Within r2SCAN, Sc3RhPdGa3Ge in P-6 is found to have a Pd–Ga nearest-neighbor distance of 2.57 Å, a Rh–Ga nearest-neighbor distance of 2.57 Å, a Ga–Ge nearest-neighbor distance of 2.68 Å and a Sc–Rh nearest-neighbor distance of 2.81 Å. Within r2SCAN, SrMg3Zn in P21/m, monoclinic is found to have an unscreened Drude plasma frequency ħω_p of 4.01 eV, a lowest unscreened intraband plasma energy over electric-field directions of 3.54 eV, a first (lowest) plasmon energy of 10.29 eV, a negative of the ratio of the real to the imaginary part of the permittivity at 633 nm of 1.1, a solar energy absorption of an opaque layer of 25 % and a daylight transmittance of a 10 nm film of 27 %. SmYBr3 in C2/m, monoclinic was studied in r²SCAN+rVV10 shifted to the HSE06 gap, where its n(589 nm) for E ⊥ bc equals 2.02, its refractive index for 589 nm light polarised parallel to the c-axis equals 2.47 and its b-axis refractive index at 589 nm equals 2.73. Within r²SCAN+rVV10, C7H8N2O4 in P-1, triclinic is found to have a C44 of 10.1 GPa, a C55 of 11.0 GPa, a C66 of 2.0 GPa, a C14 of -2.3 GPa, a C15 of 2.3 GPa and a C16 of 0.4 GPa. C12H14N4O4 in Fdd2, orthorhombic was studied in r²SCAN+rVV10, where its 2p-projected electron count per N site in the occupied bands equals 3.6 and its nitrogen 2p band centre (filled states only, valence band top at zero) equals -4.56 eV. YSc2Al2 in P4/mbm, tetragonal was studied in r2SCAN, where its volume equals 22.8 Å³ per atom. SrPd2GaAs in P4/nmm, tetragonal was studied in r2SCAN, where its Sr 4d partial density of states at the Fermi level per eV per Sr atom equals 0.55, its Pd 4d partial density of states at the Fermi level per eV per Pd atom equals 0.45, its Ga 4s partial density of states at the Fermi level per eV per Ga atom equals 0.059, its Ga 4p partial density of states at the Fermi level per eV per Ga atom equals 0.68, its As 4s partial density of states at the Fermi level per eV per As atom equals 0.039 and its As 4p partial density of states at the Fermi level per eV per As atom equals 0.77. K4HfS4 in P-1, triclinic was studied in r²SCAN+rVV10, where its energy offset between the first and second valence bands equals 0.00 eV. La2Zn4InSi3 in P-4m2, tetragonal was studied in r2SCAN, where its formation energy from the elements equals -0.44 eV/atom. AgBiF5 in C2/c, monoclinic was studied in r2SCAN, where its 4d-projected electron count per Ag site in the occupied bands equals 9.3, its silver 4d band centre (filled states only, valence band top at zero) equals -2.47 eV, its 6s-projected electron count per Bi site in the occupied bands equals 1.8, its bismuth 6s band centre (filled states only, valence band top at zero) equals -7.69 eV, its 6p-projected electron count per Bi site in the occupied bands equals 0.9 and its bismuth 6p band centre (filled states only, valence band top at zero) equals -4.62 eV. Within r²SCAN+rVV10, TaBTe in R-3m, rhombohedral is found to have a DOS(E_F) (with SOC) of 0.15 per eV per atom. Within r2SCAN, Y5CSe4 in I4/mmm, tetragonal is found to have a volume of 22.7 Å³ per atom.